LAK on r2SCAN geometries gives an O atom (neighbours Zn at 1.92 Å (which has 3 O), Zn at 2.02 Å (4 O), Zn at 2.11 Å (4 O), In at 2.12 Å (5 O); 3.0 Å from the defect) at an O vacancy holding one H (charge +1; as H on metal; the missing O was bonded to 1 Ga and 2 Zn; nearest metals Ga at 1.8 Å, Zn at 2.1 Å, Zn at 2.8 Å, In at 3.1 Å and Ga at 3.7 Å) in amorphous InGaZnO4 of low density (4.75 g/cm³) (remark: such values missed their lab check; a learned potential made the glass) a ¹⁷O quadrupole coupling C_Q (eQV_zz/h) of -1.55 MHz and an EFG asymmetry parameter η of 0.66.